{"compound": "Sr5CuO3(O2)3", "space_group": "P2/m", "method": "r2SCAN+U+rVV10", "volumetric mass density [g/cm³]": 5.04, "decomposition energy (negative if stable) [meV/atom]": 40}
{"compound": "Mg32BeV7O40", "space_group": "P4/m", "method": "r2SCAN+U", "volumetric mass density [g/cm³]": 3.94, "decomposition energy (negative if stable) [meV/atom]": 37}
{"compound": "YAc8Sc7O24", "space_group": "P-1", "method": "DFT-r2SCAN", "volumetric mass density [g/cm³]": 7.62, "decomposition energy (negative if stable) [meV/atom]": 9, "atomization energy per atom [eV atom⁻¹]": 7.02}
{"compound": "ScMnSi", "space_group": "P-62m", "method": "SCAN", "volumetric mass density [g/cm³]": 4.36, "electronic density of states at the Fermi level N(EF) [per eV per atom]": 0.58, "observed": "density = 4.44 g/cm³ (Fe2P type, X-ray density, X-ray diffraction)"}
{"compound": "RbLi2Sc3O6", "space_group": "P-3m1", "method": "r2SCAN+rVV10", "volumetric mass density [g/cm³]": 3.99, "decomposition energy (negative if stable) [meV/atom]": 43, "atomization energy per atom [eV atom⁻¹]": 5.97}
{"compound": "CsRbHf4Zr4N10", "space_group": "P-3m1", "method": "DFT-r2SCAN", "volumetric mass density [g/cm³]": 6.53, "decomposition energy (negative if stable) [meV/atom]": 22, "atomization energy per atom [eV atom⁻¹]": 6.56, "electronic density of states at the Fermi level N(EF) [per eV per atom]": 0.18}
{"compound": "Pt2Al2Si", "space_group": "P-3m1", "method": "DFT-r2SCAN", "volumetric mass density [g/cm³]": 9.98, "decomposition energy (negative if stable) [meV/atom]": 111, "atomization energy per atom [eV atom⁻¹]": 5.45, "electronic density of states at the Fermi level N(EF) [per eV per atom]": 0.20}
{"compound": "Cu2O3", "space_group": "Fdd2", "method": "r2SCAN+U+rVV10", "volumetric mass density [g/cm³]": 6.00}